Calculated properties

Crystal & Symmetry & System & Theory & Remark & Result \\
\hline
GaAl2PSb2(1 0 0) & Imm2, No. 44 & 8.4 Å thick film & N12-SX & - & ionization potential 5.3 eV \\
ScPd5Ag2(1 0 0) & I4/mmm, No. 139 & 4.0 Å thick film & HSE06 & doubtful: it includes the strain energy of another functional's geometry & surface energy 1.4 J/m2 \\
Hf3Fe2In3 & P31m, No. 157 & germanium replacing indium, 1/9 substitution & HSE06 & - & density of states within about 0.4 eV of the Fermi level 0.518 states/eV per atom \\
AgAl & C2/m, No. 12 & neutral aluminum-on-silver antisite defect (next to 8 Ag and 4 Al), silver-rich, 24 atoms/cell & MACE-MPA-0 (machine-learned potential) & - & formation energy 0.3 eV \\